Calculated properties

rhombohedral IrTi2N [R-3m] was studied in DFT (r2SCAN) (remark: metallic, and in good metals electrons carry most of the heat), where its Wiedemann–Franz estimate of κe at T = 300 K equals 27 W/m·K, its B/G ratio equals 2.30, its longitudinal sound velocity equals 6.28 km s⁻¹, its shear-wave speed cs equals 3.30 km s⁻¹, its average sound velocity equals 3.69 km s⁻¹, its θD equals 475 K and its theoretical minimum κL equals 1.3 W/m·K.
Within r2SCAN+U, orthorhombic PdNiPbO4 [Imma] is found to have a me* (∥ ab) of 1.0 m₀ and an electron mass parallel to the c-axis of 0.59 m₀.
cubic AuPdSr6Ba2 [Fm-3m] was studied in DFT (r2SCAN), where its average Bader volume of Ba equals 57.5 Å³, its average Bader volume of Sr equals 38.4 Å³, its average Bader volume of Pd equals 61.3 Å³ and its average Bader volume of Au equals 61.7 Å³.
orthorhombic Al2InN3 [Cmc21] was studied in r2SCAN + spin-orbit coupling, where its spin-orbit-induced spin splitting in the valence band equals 1 meV and its conduction-band spin splitting equals 0.00 meV.
triclinic Np2YO6 [P-1] was studied in r2SCAN+U, where its total spin magnetic moment with spin-orbit coupling equals 4.78 μB per formula unit.
Within r2SCAN+rVV10, rhombohedral Ba8As3NI4 [R-3m] is found to have an occupation n_5p per Ba atom of 6.0, a centroid of the occupied Ba 5p PDOS (E_VBM = 0) of -12.96 eV, an occupation n_4s per As atom of 1.8, a centroid of the occupied As 4s PDOS (E_VBM = 0) of -8.42 eV, an occupation n_4p per As atom of 4.9 and a centroid of the occupied As 4p PDOS (E_VBM = 0) of -0.50 eV.
Within DFT (r2SCAN), rhombohedral Ga2Zn2Ni3 [R-3m] is found to have a main component Vzz of the EFG tensor at Zn of -4.25 ×10²¹ V/m², a (Vxx − Vyy)/Vzz at the Zn site of 0.00, a magnitude of the Zn quadrupole coupling constant of 12.5 MHz, a highest ν_NQR(Zn) of 3.76 MHz, a main component Vzz of the EFG tensor at Ga of 7.65 ×10²¹ V/m² and a (Vxx − Vyy)/Vzz at the Ga site of 0.00.
Within DFT (r2SCAN), monoclinic Pt2IrBa8 [C2/m] is found to have a DOS at EF of 0.66 per eV per atom.
SrYPt2Zn2 [P-3m1] was studied in DFT (r2SCAN), where its main component Vzz of the EFG tensor at Sr equals -5.68 ×10²¹ V/m², its (Vxx − Vyy)/Vzz at the Sr site equals 0.00, its magnitude of the Sr quadrupole coupling constant equals 41.9 MHz, its highest ν_NQR(Sr) equals 6.98 MHz, its main component Vzz of the EFG tensor at Y equals -1.49 ×10²¹ V/m² and its (Vxx − Vyy)/Vzz at the Y site equals 0.00.
AgIn2SbTe2 [Cmc21] was studied in r2SCAN+rVV10, where its hole mass parallel to the c-axis equals 0.28 m₀, its b-axis hole effective mass equals 0.92 m₀ and its effective hole mass parallel to a equals 7.8 m₀.
tetragonal BiNi4Sr2Sb3 [P-4m2] was studied in DFT (r2SCAN), where its occupation n_5s per Sb atom equals 1.7, its occupied Sb 5s band centre relative to EF equals -9.86 eV, its occupation n_5p per Sb atom equals 4.0 and its occupied Sb 5p band centre relative to EF equals -3.40 eV.
Within DFT (r2SCAN), orthorhombic Mg7Cu17O24 [Pmm2] is found to have a hole mass parallel to the c-axis of 1.5 m₀, an effective hole mass parallel to a of 2.0 m₀ and a b-axis hole effective mass of 5.0 m₀.